r2SCAN+rVV10 gives the band of the O-H stretch of hydrogen-bonded OH bonded to Si (one mode per cell) at the reacting site after the step Zr-O-H* + Hf(NMe2)4 → Zr-O-Hf(NMe2)3* + HNMe2 (earlier: ZrCl4 binds at O-H and loses Cl as HCl, then H2O replaces the grafted group's Cl with OH, releasing HCl (three times)) on α-cristobalite SiO₂(101) slab bearing 4.9 single silanols (≡Si-OH) per square nanometer of surface (1.6 nm² cell) (remark: such values missed their lab check in r2SCAN+rVV10; the product may have lower forms) a harmonic wavenumber of 2192 cm⁻¹ and a harmonic wavenumber with deuterium substituted for hydrogen of 1628 cm⁻¹.
r2SCAN+rVV10 predicts that a single CuInP₂S₆-type layer of CuSbP₂Se₆ (uniform polarization reversal at fixed lattice, at the transition state) (remark: not checked against measurements) has a minimum Sb–Se distance for 6-fold coordinated Sb of 2.79 Å, a longest Sb–Se contact around Sb in 6-fold coordination of 2.98 Å, a minimum Cu–Se distance for 6-fold coordinated Cu of 2.42 Å and a longest Cu–Se contact around Cu in 6-fold coordination of 3.44 Å.
HSE06 on r2SCAN geometries gives an H atom (of a hydroxyl; nearest O at 0.967 and 2.77 Å; its O has Zn at 1.95 Å (which has 4 O), Zn at 2.03 Å (4 O)) at interstitial H (charge -1; as a hydroxyl; nearest metals Zn at 2.5 Å, Zn at 2.5 Å, Zn at 3.3 Å, Zn at 3.4 Å and Zn at 3.6 Å) in a-GaZnO (Ga:Zn = 1:5) (remark: such values missed their lab check, which had only other elements; a learned potential made the glass; it may ionize in a larger cell; metals trap two of the electrons, and in HSE06 such forms are almost never as stable as charge +1) a ²H quadrupolar coupling constant (C_Q) of 0.303 MHz and an EFG asymmetry parameter η of 0.07.
HSE06 on r2SCAN geometries predicts that an O atom (bonded to 4 Zn; 3.27 Å from the defect) at interstitial H (charge -1; as a hydroxyl; nearest metals Zn at 2.4 Å, Zn at 2.5 Å, Zn at 2.5 Å, Zn at 2.5 Å and In at 3.1 Å) in a-InZnO (In:Zn = 1:2) (remark: such values missed their lab check; a learned potential made the glass; it may ionize in a larger cell; metals trap two of the electrons, and in HSE06 such forms are almost never as stable as charge +1; includes a lasting rearrangement of the glass) has a C_Q (e²qQ/h) of ¹⁷O of -2.19 MHz.
PBEsol ΔSCF on r2SCAN+rVV10 geometries predicts that a surface Ir atom (bonded to 9 Ir, and to W of the adsorbate; level with the adsorbate-free surface's top heavy atom) beside intact adsorbed WOCl4 on Ir(111) (clean surface) (coverage 0.98 per nm²) (remark: its lab check passed, but had no case like this; partly dissociated, with a bond stretched by over 18%; at best metastable, as a reacted form is lower) has an Ir 4f7/2 BE (vs. EF, one-point calibration to experiment) of 60.54 eV and an Ir 4f7/2 chemical shift referenced to the substrate's own Ir 4f7/2 line of -0.27 eV.
DD-RSH-CAM predicts that Ru on Ga's site in GaAlSb2 (P-4m2) (an ordered alloy) has a maximum stable charge state, q_max of 1 e.
r2SCAN-D4/SMD//B3LYP-D4 predicts that the aqueous oxidation of the Si-Si bond of Si(SiH3)3-SiH3 (a cluster model of silicon) by H2O2 with HF (3 further explicit waters, etchant at 1 mol/L, its parts already together, multistep oxidation) (remark: this method missed its lab check) has a Gibbs energy change ΔG for forming the prereaction complex from the separated reactants at 25 °C of 29.0 kJ/mol, a ΔG‡(TS1) relative to separated reactants (Si–F formation + 2 H transfers, 25 °C) of 74.4 kJ/mol, a relative Gibbs free energy of Int1 (bond unbroken, 25 °C, separated reactants = 0) of 72.8 kJ/mol, a Gibbs free energy of TS2 (Si–Si bond cleavage) relative to the separated reactants at 25 °C of 86.6 kJ/mol, a G(INT2) − G(separated reactants) at 25 °C (bond cleaved, no new bond in its place) of 75.6 kJ/mol and a Gibbs energy of the third transition state relative to the separated reactants (Si-O forms, O-O breaks and H transfer, 25 °C) of 89.5 kJ/mol.
transition-state theory on r2SCAN+rVV10 predicts that isolated Ni(ads) on biaxially strained W(110) (ε = −1.5%, compressive) (remark: not checked against measurements) has a hopping rate per path in the easiest direction at 25 °C of 3400 s⁻¹, a hopping rate per path in the easiest direction at 100 °C of 180000 s⁻¹, a hopping rate per path in the easiest direction at 250 °C of 1.6e+07 s⁻¹ and a hopping rate per path in the easiest direction at 400 °C of 1.9e+08 s⁻¹.
harmonic transition-state theory on optB88-vdW//rev-vdW-DF2 gives Al(Me-amd)(C₂H₅)(ads) → Al(C₂H₅)(ads) + Me-amd(ads) on Al-terminated Ni₂Al₃(101̄1) (Me-amd: N,N'-dimethylacetamidinate) (remark: the same calculation in rev-vdW-DF2 missed its lab check on barriers; DFT didn't follow the whole path) a log10(kf/s⁻¹) at 200 °C of 2.0, a log10(kf/s⁻¹) at 300 °C of 4.0, a log10(kf/s⁻¹) at 400 °C of 5.5 and a base-10 logarithm of the per-site reverse rate constant in s⁻¹ at 300 °C and unit coverages of 3.3.
PBEsol ΔSCF on r2SCAN geometries gives the Ga–La complex (Ga_Hf–La_Hf) in ordered Hf₀.₅Zr₀.₅O₂ (Pc) (polar orthorhombic phase, Hf and Zr in alternate (001) planes, charge -2, atom: Ga with 5 O at 1.91 to 2.29 Å, part of the defect) (remark: such values missed their lab check, which had only other elements) a Ga 2p core-level binding energy shift relative to substitutional Ga on the Hf site in charge state -1 of -0.06 eV.
r2SCAN+rVV10 predicts that Al-doped tetragonal (P42/nmc) Hf₀.₅Zr₀.₅O₂ with Al on 12.5% of cation sites and compensating vacancies on 3.12% of O sites (clamped to the polar phase's (111) plane at +2% biaxial strain, in its own lowest orientation, one quasi-random Hf14Zr14Al4O62 cell) (remark: this method missed its lab check; the tetragonal cell is distorted, and is tetragonal only on average) has an energy relative to the monoclinic film of -33.0 meV per formula unit.
HISS gives Ge on Si's site next to interstitial H in 4H-SiC (P63mc) (on the quasi-cubic site of Si, net spin 1 μB at charge 0 and 0 μB at charge -1) (remark: one charge is never the lowest (negative U); the pair isn't bound at some charges; such values missed their lab check) a vertical transition energy for radiative electron capture, initial charge state 0 of 1.37 eV, an E_abs for electron photoemission to the conduction band from q = -1 (vertical) of 2.94 eV, a photon energy of vertical emission on hole capture at charge -1, if radiative of 0.74 eV and a vertical photoionisation energy for hole release from charge state 0 of 2.32 eV.
ωB97X-D3(BJ) predicts that the gas-phase protolysis SiH(N(CH3)2)3 + HCl → SiCl(N(CH3)2)3 + H2 has an activation entropy ΔS‡ at 298 K and 1 bar for the singlet pathway from isolated reactants of -146.7 J/(mol K) and a ZPE contribution to ΔH‡ relative to the separated reactants on the singlet surface of 6.8 kJ/mol.
RPBE on rescaled rev-vdW-DF2 geometries predicts that a single Ir dopant replacing a host atom 3.9 Å under the Pd(100) surface (remark: the same calculation in rev-vdW-DF2 missed its lab check on pure metals) has an Ir-for-Pd substitution energy vs. solid iridium and palladium of 0.39 eV.
HSE06-D3(BJ)//r2SCAN+rVV10 gives the reaction S-H* + InMe3 → S-InMe2* + CH4 (first ligand exchange) on zinc-blende-structure ZnS(110) with one H₂S on each top Zn, two intact for every one split into SH and H (1.22 nm² cell) (remark: not checked against measurements) a precursor-state adsorption energy before reaction (negative = bound) of -0.97 eV, a reaction energy after desorption of the gaseous product, relative to the separated reactants of -2.74 eV, a reaction energy excluding product desorption (separated reactants to adsorbed products) of -2.96 eV and an E_des (product) of 0.22 eV.
DFT (r2SCAN) gives the Mg–O complex (Mg_Ga–O_As) in zinc blende AsGa (in its lowest form at each charge) a relaxation volume for q = -2, EF at the VBM of -14.2 Å^3, a charge-state -2 relaxation volume, Fermi level pinned to the conduction band edge of -49.7 Å^3, a minimum dE_f/dε over defect orientations for biaxial tensile strain in the (001) plane, q = -2, EF at the VBM of 31 meV/%, a max. slope of formation energy vs. (001) biaxial tensile strain across orientational variants of the defect, q = -2, EF = VBM of 158 meV/%, a rate of change of the formation energy with uniaxial-stress tensile strain along [110], q = -2, Fermi energy at the valence band edge, lowest value over orientations of -32 meV/% and an upper limit over orientations of the formation energy vs. tensile strain slope, uniaxial stress along [110], charge -2, Fermi energy at the valence band edge of 95 meV/%.
rev-vdW-DF2 on r2SCAN+rVV10 geometries gives the reaction Si-N + H2S → Si-SH + H-N of one molecule with one Si-N bond in amorphous SiOCN containing 11 atomic percent hydrogen (modeled as Si₄₀O₄₀N₁₈C₁₀H₁₄) (at one 1.72 Å bond picked for a low transition state, with the attacked Si bonded to 1 O and 3 N, and the leaving N to 1 H and 2 Si at angles of 116° and 116° to the bond) (remark: barely checked against measurements; the glass is a bond-switching model; probably about 0.2 eV too low, to judge by coupled cluster on molecules; the attacked bond doesn't fully break) a saddle-point energy (isolated molecule + pristine glass taken as zero) of 0.13 eV and a transition-state energy above the molecule's lowest state beside the bond of 0.65 eV.
r2SCAN+rVV10 predicts that the m-WO₃(001)-supported Co_4 cluster (bare support) (lowest form found, unreacted with the surface) (remark: this method missed its lab check; the reference is hcp Co, though this method puts fcc lower) has an energy per atom relative to the bulk metal of 1.26 eV.
LAK on r2SCAN geometries predicts that an O atom (neighbours Zn at 1.98 Å (which has 4 O), Zn at 2.05 Å (4 O), In at 2.09 Å (4 O), In at 2.25 Å (6 O); 1.72 Å from the defect) at an O vacancy holding one H (charge 0; as H on metal; the missing O was bonded to 2 In and 2 Zn; nearest metals In at 2.0 Å, Zn at 2.1 Å, Zn at 2.3 Å, In at 2.6 Å and Zn at 2.7 Å) in a-InZnO (In:Zn = 1:3) (remark: a learned potential made the glass; it may ionize in a larger cell; this form is never the stable one in HSE06) has a s-like net spin within the atom's PAW radius of 0.007 electrons and a p-projected spin density integrated over the atomic PAW sphere of 0.056 electrons.
r2SCAN ΔSCF on HSE06 geometries predicts that a Si atom (bonded to 1 H at 1.47 Å, 2 Si at 2.34 to 2.35 Å and 1 Ge at 2.39 Å; bonded to the added H; 4.6 Å into the Si0.75Ge0.25 from the Si0.75Ge0.25/SiO2 interface at the channel's upper face) at a Si vacancy with added 3 H (charge -1; 3.2 Å into the Si0.75Ge0.25 from the Si0.75Ge0.25/SiO2 interface at the channel's upper face) in a stack of HfO2/SiO2 on Si0.75Ge0.25(001) strained to Si (remark: atoms' shifts narrowly missed their lab check; one small model of the interface; the alloy is an ordered stand-in; the frozen core made Si's shifts 12% too large in test molecules) has a Si 2p core-level shift relative to the same atom in the defect-free structure of -0.44 eV.
BEEF-vdW on rescaled rev-vdW-DF2 geometries gives a layer of atomic F on the Si-terminated PtSi(011) surface (axes b < a < c, 5.1 F atoms/nm²) (remark: the same calculation in rev-vdW-DF2 missed its lab check on pure metals) a layer adsorption energy per F atom, referenced to HF(g) minus ½ H₂(g), exothermic negative of -1.82 eV.
ωB97M-V//ωB97X-D3(BJ) predicts that gaseous TaCl3(NiPr2) (name: trichloro(diisopropylamido)tantalum) (remark: not checked against measurements; a ground state's spin is unsure; spin-contaminated) has an adiabatic electron affinity of 1.12 eV.
DFT (r2SCAN) gives the recoil ejection of ZnF from the surface of bare wurtzite ZnO(101̄0) after O → 2 F substitution at 0.7 nm⁻² (kick along the outward normal to the group ZnF as a whole with ligands that it shared with its neighbours, which has 2 Zn-O, 1 Zn-F and 1 F-Zn bonds to the surface and whose Zn lies 1.36 Å below the highest atom, 1.34 nm² cell at 0 K) an average QTAIM charge of the F atoms directly bonded to it before the impulse of -0.78 e, an average QTAIM charge of the O atoms directly bonded to it before the impulse of -1.26 e and an average QTAIM charge of the Zn atoms directly bonded to it before the impulse of 1.32 e.
ωB97X-D3(BJ) gives gaseous YCl2(NEt2) (name: dichloro(diethylamido)yttrium) a Hirshfeld charge on Y of 0.68 e, a per-atom Cl Hirshfeld charge of -0.34 e and a total Hirshfeld charge of the N(C2H5)2 fragment of 0.00 e.
DFT (r2SCAN) predicts that an O atom (bonded to 1 In, 1 Ga and 1 Zn; 3.28 Å from the defect) at an O vacancy holding one H (charge -1; as H on metal; the missing O was bonded to 2 In, 1 Ga and 1 Zn; nearest metals In at 1.8 Å, Zn at 1.9 Å, Ga at 2.3 Å, In at 2.6 Å and Zn at 3.0 Å) in amorphous InGaZnO4 (remark: such values missed their lab check; a learned potential made the glass; it may ionize in a larger cell; metals trap two of the electrons, and in HSE06 such forms are almost never as stable as charge +1) has a C_Q (e²qQ/h) of ¹⁷O of 4.02 MHz and an EFG asymmetry parameter η of 0.76.
DFT (r2SCAN) gives an O atom (bonded to 1 Ga and 3 Zn; 2.44 Å from the defect) at an O vacancy holding two H (charge +2; as one H on metal and a hydroxyl; the missing O was bonded to 2 Ga and 1 Zn; nearest metals Ga at 1.7 Å, Zn at 2.0 Å, Ga at 2.5 Å, Zn at 2.9 Å and Ga at 3.1 Å) in a-GaZnO (Ga:Zn = 2:1) (remark: such values missed their lab check; a learned potential made the glass; includes a lasting rearrangement of the glass) a C_Q (e²qQ/h) of ¹⁷O of 3.43 MHz and an EFG asymmetry parameter η of 0.69.
r2SCAN-D4//rev-vdW-DF2 gives solid Ca(dme)(C5H5)2 (molecular crystal, space group Fdd2, 2 formula units per primitive cell) (remark: the same calculation in rev-vdW-DF2 missed its lab check on differences between like compounds) a sublimation energy at 0 K without ZPE of 125.2 kJ/mol, a solid-to-gas enthalpy change at 298 K of 119.0 kJ/mol and a DFT-D4 dispersion term in the electronic sublimation energy of 60.0 kJ/mol.
RPBE ΔSCF on r2SCAN+rVV10 geometries gives a surface Ta atom (bonded to 3 N, and to 2 O of the adsorbate; level with the adsorbate-free surface's top heavy atom; one of 3 alike) beside reacted RuO4 (split into Ru (on Ta) and 4 × O (on Ta)) on bare θ-TaN(0001), ending in Ta (coverage 1.12 per nm²) (remark: its lab check passed, but had no case like this; the surface is metastable, as it has a lower form; other products may be lower) a Ta 4f7/2 chemical shift referenced to the substrate's own Ta 4f7/2 line of -0.18 eV.
LAK on r2SCAN geometries predicts that an O atom (bonded to 1 In and 3 Zn; 3.43 Å from the defect) at an O vacancy with one H 3.0 Å away (charge -1; as H on metal; the missing O was bonded to 1 Ga and 2 Zn; the metals nearest to the vacant site are Ga at 1.6 Å, Zn at 1.7 Å, Zn at 2.0 Å, Zn at 3.0 Å and Zn at 3.2 Å) in amorphous In-Ga-Zn oxide (In:Ga:Zn = 5:1:3) (remark: such values missed their lab check; a learned potential made the glass; it may ionize in a larger cell; metals trap two of the electrons, and in HSE06 such forms are almost never as stable as charge +1) has a C_Q (e²qQ/h) of ¹⁷O of -4.35 MHz.
r2SCAN molecular dynamics predicts that one impact of a neutral 75 eV Ar atom on Si(100)-(2×1), with one F on each dimer atom (incident along the normal, aimed at a point 0.1 Å from the highest atom, which is F, on a line that passes 0.11 Å from F 1.5 Å above the top and 0.60 Å from Si at the top, slab at 0 K) (remark: one trajectory, not a mean) has a minimum projectile–F distance along the trajectory of 1.13 Å, a minimum projectile–Si distance along the trajectory of 2.31 Å, a maximum Si recoil energy in the slab of 27.56 eV and a maximum F recoil energy in the slab of 39.34 eV.
rev-vdW-DF2//r2SCAN+rVV10 predicts that the removal of one surface atom as Ni(g) on initially bare NiSi(010), in the setting Pnma, whose b is the shortest axis, after adsorbing 14.2 S per nm² (1.13 nm² cell) (remark: not checked against measurements; a rebuilt layer, which a real surface needn't reach; an upper bound; the starting surface has a lower form) has an energy of removal at the most favourable site found, using surface ligands where any are needed of 5.37 eV.
harmonic transition-state theory on rev-vdW-DF2 gives scission of surface-bound CH₂CO into surface-bound CH₂ and CO on Rh(100) (remark: this method missed its lab check on barriers) a log10(kf/s⁻¹) at 200 °C of 7.1, a log10(kf/s⁻¹) at 300 °C of 8.4, a log10(kf/s⁻¹) at 400 °C of 9.3, a base-10 logarithm of the per-site reverse rate constant in s⁻¹ at 300 °C and unit coverages of 2.2 and a log10 γ at 300 °C, γ = reaction probability per gas-surface collision of 0.0.